{"compound": "HfZrNbN3", "space_group": "P3m1", "method": "GGA-PBE", "average volume per atom [Å^3/atom]": 12}
{"compound": "Ti2MoWSe2S2", "space_group": "P3m1, no. 156", "system": "SL with (m, n) = (1, 1)", "method": "GGA-PBEsol", "average volume per atom [Å^3/atom]": 15}
{"compound": "AlBN2", "space_group": "P3m1, no. 156", "method": "PET-MAD-S 1.6 (machine-learned potential)", "average volume per atom [Å^3/atom]": 8}
{"compound": "ordered GeTe0.5S1.5", "space_group": "C2, no. 5", "method": "GGA-PBE", "average volume per atom [Å^3/atom]": 29}
{"compound": "Pb4C2SiGe", "space_group": "Pm, no. 6", "system": "SL with (m, n) = (1, 1)", "method": "PET-MAD-S 1.6 (machine-learned potential)", "average volume per atom [Å^3/atom]": 25}
{"compound": "MoWS3Se", "space_group": "P3m1, no. 156", "system": "SL with (m, n) = (1, 1)", "method": "PET-OMat-S+D3(BJ) (machine-learned potential)", "average volume per atom [Å^3/atom]": 18}
{"compound": "Y2Au2SnGe", "space_group": "P3m1, no. 156", "system": "SL with (m, n) = (2, 2)", "method": "PET-OMat-S (machine-learned potential)", "average volume per atom [Å^3/atom]": 23}
{"compound": "Fe2CoNiB4", "space_group": "Pm, no. 6", "system": "SL with (m, n) = (1, 1)", "method": "MACE-MPA-0 (machine-learned potential)", "average volume per atom [Å^3/atom]": 8}
{"compound": "Ir2Cu3Ni3", "space_group": "P2/m", "system": "1 + 1 superlattice", "method": "PET-OMat-S (machine-learned potential)", "average volume per atom [Å^3/atom]": 12}
{"compound": "LiSbS2", "space_group": "P4/mmm", "method": "PBE+D3(BJ)", "average volume per atom [Å^3/atom]": 19}
{"compound": "ordered Mg2Si0.5Ge0.5", "space_group": "P4/mmm, no. 123", "system": "SL with (m, n) = (1, 1)", "method": "GGA-PBEsol", "average volume per atom [Å^3/atom]": 21}
{"compound": "wurtzite aluminum phosphide", "method": "PET-OMat-S (machine-learned potential)", "average volume per atom [Å^3/atom]": 21}